Computed values

DFT (PBEsol) predicts that wurtzite GaN with 25% Sc on the cation sublattice ((0001) film at -2% biaxial strain, one quasi-random Ga36Sc12N48 cell, uniform polarization reversal through the layered hexagonal structure) (remark: the same calculation in r2SCAN+rVV10 missed its lab check; real films switch at far lower fields) has an intrinsic coercive field from the path's steepest slope (forward) of 36.2 MV/cm and an intrinsic coercive field from the path's steepest slope (backward) of 37.0 MV/cm.
transition-state theory on ωB97M-V//r2SCAN+rVV10 predicts that the reaction O-H* + Ru(tmm)(CO)3 → O-Ru(CO)3(tmm·H)* (Ru(tmm)(CO)3 = tricarbonyl(trimethylenemethane)ruthenium) at a full inhibitor layer of 1,2,4-triazole (bound by triazole + OH* → C2H2N3* + H2O; 3.4 per nm²) on amorphous SiO2 with 4.1 OH per nm² (1.45 nm² cell, gas at 10 Pa) (remark: not checked against measurements; an unconfirmed saddle; one patch of a glass that a learned potential made; the product can fall back, so it assumes a further step that takes 1 s; the slab has a lower form; with estimated vibrations) has a log10 of the net rate per site in s⁻¹, ignoring competing reactions (150 °C) of -31.9, a log10 of the net rate per site in s⁻¹, ignoring competing reactions (250 °C) of -28.5 and a log10 of the net rate per site in s⁻¹, ignoring competing reactions (350 °C) of -26.3.
HSE06 on r2SCAN geometries predicts that an O atom (bonded to 1 In and 2 Ga; 2.90 Å from the defect) at interstitial H (charge +1; as a hydroxyl; nearest metals Ga at 2.4 Å, Ga at 2.5 Å, In at 2.5 Å, In at 2.6 Å and Ga at 3.1 Å) in amorphous In-Ga oxide (In:Ga = 1:1) (remark: such values missed their lab check; a learned potential made the glass) has a quadrupole coupling C_Q of ¹⁷O of 5.35 MHz.
r2SCAN ΔSCF predicts that an In atom (with a share of the trapped electrons; neighbours O at 2.22, 2.27, 2.31 and 2.62 Å; nearest metal Zn at 2.91 Å; 2.6 Å from the defect) at an O vacancy holding one H (charge -1; as H on metal; the missing O was bonded to 4 In; nearest metals In at 1.7 Å, In at 2.2 Å, In at 2.3 Å, In at 2.6 Å and In at 3.7 Å) in non-crystalline In–Ga–Zn oxide with [In]:[Ga]:[Zn] = 5:1:6 (remark: not checked against measurements; a learned potential made the glass; it may ionize in a larger cell; metals trap two of the electrons, and in HSE06 such forms are almost never as stable as charge +1; without the cell's charged background, about 0.2 eV higher per unit of positive charge) has a core-level In 3d binding-energy shift (relative to its element's mean in the defect-free film) of -0.66 eV.
DFT (LDA) predicts that polar orthorhombic Hf<sub>0.5</sub>Zr<sub>0.5</sub>O<sub>2</sub> (space group Pca2₁) (stress-free, one quasi-random Hf16Zr16O64 cell, single domain, axis 1 the long one and 3 along the polarization as counted from fluorite) (remark: not checked against measurements) has an elastic constant C44 of 92 GPa, an elastic constant C55 of 98 GPa and an elastic constant C66 of 138 GPa.
rev-vdW-DF2 predicts that Ru(10-15) with adsorbed cyclo-C(CHCH<sub>2</sub>)CHCHCHCHCH (remark: this method missed its lab check on binding energies) has a harmonic free energy of adsorption at 10 Pa (200 °C) of -2.47 eV, a harmonic free energy of adsorption at 10 Pa (300 °C) of -2.17 eV and a harmonic free energy of adsorption at 10 Pa (400 °C) of -1.86 eV.
r2SCAN molecular dynamics predicts that one impact of a neutral 56 eV Ar atom on graphite (0001) (incident along the normal, aimed at a point 0.1 Å from the highest C atom, on a line that passes 0.10 Å from C at the top and 1.36 Å from C at the top, slab at 0 K, depths below the host's highest atom, negative above it) (remark: the total energy wasn't well conserved; one trajectory, not a mean) has a gain in potential energy (at 170.4 fs) of 16.47 eV and a gain in potential energy (at 414.2 fs) of 15.19 eV.
r2SCAN+rVV10 on rescaled rev-vdW-DF2 geometries gives W_Cu in the outermost atomic layer of Cu(100) (remark: the same calculation in rev-vdW-DF2 missed its lab check on pure metals) a substitution energy (W taken from solid W, Cu returned to solid Cu) of 3.36 eV and a segregation energy (from the like site 5.4 Å deep, negative if this site is favored) of 1.15 eV.
r2SCAN+rVV10 predicts that the reaction SiH2Cl2(g) → SiHCl2* + H* (dissociative adsorption; SiHCl2 goes to the C atom and H to the Si atom) at an atom of a step's edge and a top atom bonded to it (bare Si and bare C) on stepped (000-1) surface of 4H-SiC (bilayer step height), all other surface sites capped by H (2.62 nm² cell) (remark: not checked against measurements) has an adsorption energy before reaction (negative if bound) of -0.46 eV and a reaction energy (from the separated reactants to the product) of -3.30 eV.
transition-state theory with Eckart tunneling on ωB97M-V//ωB97X-D3(BJ) predicts that the gas-phase ligand exchange WF6 + Zn(C2H5)2 → W(C2H5)F5 + Zn(C2H5)F (remark: not checked against measurements) has a log10 of the rate constant in cm³ molecule⁻¹ s⁻¹ (100 °C, high-pressure limit) of -23.5, a log10 of the rate constant in cm³ molecule⁻¹ s⁻¹ (200 °C, high-pressure limit) of -21.7, a log10 of the rate constant in cm³ molecule⁻¹ s⁻¹ (300 °C, high-pressure limit) of -20.5 and a log10 of the rate constant in cm³ molecule⁻¹ s⁻¹ (400 °C, high-pressure limit) of -19.7.
r2SCAN+rVV10 predicts that tetragonal ZrO<sub>2</sub>:Si (P42/nmc, Si at 12.5% of cations) (stress-free, one quasi-random Zr28Si4O64 cell) (remark: not checked against measurements; the tetragonal cell is distorted, and is tetragonal only on average) has a shortest edge of the pseudocubic cell of 5.040 Å, a middle edge of the pseudocubic cell of 5.048 Å and a longest edge of the pseudocubic cell of 5.246 Å.
ωB97M-V/C-PCM//B3LYP-D4 predicts that aqueous-phase scission of the silicon–germanium bond in SiH(GeH<sub>3</sub>)(SiH<sub>3</sub>)-GeH<sub>3</sub> (a molecular model for SiGe) by the OH⁻ ion (3 further explicit waters, etchant at 1 mol/L, direct path with no adduct) (remark: this method missed its lab check; ωB97M-V's barriers for Ge and SiGe are far above those from measured etch rates) has a Gibbs energy barrier at 25 °C (largest rise from the reactants or any minimum reached first) of 64.5 kJ/mol and a log10 of the Eyring rate per bond in s⁻¹ (25 °C, 1 mol/L of etchant) of 1.5.
ωB97M-V//ωB97X-D3(BJ) gives the gas-phase dissociation BeF⁺ → Be⁺ + F (remark: not checked against measurements; unsure, as CCSD(T) disagrees) a dissociation energy at 0 K of 5.79 eV.
rev-vdW-DF2 gives lithium interstitial embedded in the layer of an unsupported 2H-MoTe<sub>2</sub> monolayer (remark: the same atoms are lower as another defect; not checked against measurements) a formation energy when neutral (from bcc Li) of 1.47 eV.
PBE0-D3(BJ)//ωB97X-D3(BJ) gives the gas-phase ion-pair formation e⁻ + Co(CO)2(NO) → Co(CO)(NO)⁻ + CO⁺ + e⁻ (remark: not checked against measurements) a thermochemical threshold energy at 0 K of 13.89 eV.
HSE06 on r2SCAN+rVV10 geometries gives polar orthorhombic HfO<sub>2</sub> (space group Pca2₁) (clamped to the polar phase's (101) plane at +2% biaxial strain, in its own lowest orientation) (remark: not checked against measurements) a calculated band gap of 6.1 eV.